Crystal; Case; Theory; Remark; Quadrupole coupling C_Q of ¹⁷O [MHz]; Field-gradient asymmetry η
InGaZnO4 in a low-density amorphous state at 5.53 g/cm³; "O atom (bonded to 1 In, 1 Ga and 2 Zn; 2.87 Å from the defect) at an O vacancy holding one H (charge +1; as H on metal; the missing O was bonded to 2 In and 1 Ga; nearest metals Ga at 2.0 Å, In at 2.1 Å, In at 2.7 Å, Ga at 3.0 Å and Zn at 3.3 Å)"; r2SCAN; "such values missed their lab check; a learned potential made the glass; the sign means little, as η is near 1"; 3.05; 0.91